Computed values

crystal; system; method; remark; ratio of the proton's diffusivity to the deuteron's (at 100 °C); ratio of the proton's diffusivity to the deuteron's (at 200 °C); ratio of the proton's diffusivity to the deuteron's (at 300 °C); ratio of the proton's diffusivity to the deuteron's (at 400 °C)
hydrogen interstitial (H_i) in low-density amorphous InGaZnO4, density 5.24 g/cc; 168-atom sample no. 6; r2SCAN + transition-state theory; "a learned potential made the glass; not checked against measurements"; 2.7; 2.2; 2.0; 1.8
interstitial H in amorphous In-Sn oxide (In:Sn = 9:1); 153-atom sample no. 5; r2SCAN + transition-state theory; "a learned potential made the glass; not checked against measurements"; 1.2; 1.2; 1.3; 1.3
a-In-Ga-Zn-O (In:Ga:Zn = 2:3:1) containing an H_i defect; 174-atom sample no. 1; r2SCAN + transition-state theory; "a learned potential made the glass; not checked against measurements"; 1.9; 1.8; 1.7; 1.7
interstitial H in amorphous In-Ga-Zn oxide (In:Ga:Zn = 1:3:6); 154-atom sample no. 3; r2SCAN + transition-state theory; "a learned potential made the glass; not checked against measurements"; 3.0; 2.4; 2.1; 1.8